DFT results

HSE06+D3 gives ErAgS2 (I41md) (remark: 4f moments left out) a magnetic moment per atom of 0.00 μB/atom.

r2SCAN meta-GGA predicts that Mo4Ta3Ti2 (I4/mmm) has a formation energy per atom of -0.14 eV atom⁻¹.

r2SCAN+rVV10 gives 1T-silicon ditelluride (P-3m1) a magnetic moment per atom of 0.00 μB/atom.

r2SCAN meta-GGA gives the (001) surface of SnCdGeAsP (P1) (another cut) (remark: may be polar) a γ_surf of 0.71 J/m^2.